compound  symmetry  system  theory  formation energy [eV/atom]
GeSn$_{2}$Si$_{3}$N$_{8}$  No. 6  -  r²SCAN  -0.52
PbFCl-type CaHBr  -  2D slab, 1 layer thick  DFT-LDA  -1.59